Calculated properties

- GdCuZn (space group Pnma): PBE incompressibility 69 GPa
- Gd2NH2 (space group P-3m1): r2SCAN incompressibility 112 GPa
- potassium metasilicate (space group Cmcm): r²SCAN+rVV10 incompressibility 55 GPa
- MoRe2S4 (space group P-1): r2SCAN incompressibility 57 GPa
- CsAlGe₃O₈ (space group P-1): r²SCAN+rVV10 incompressibility 128 GPa
- Cs₅AuBi₂ (space group I4/mcm): r²SCAN+rVV10 incompressibility 11 GPa
- ZrBH (space group Cmcm): PBE incompressibility 171 GPa
- NbIrSi (space group Pnma): r2SCAN incompressibility 263 GPa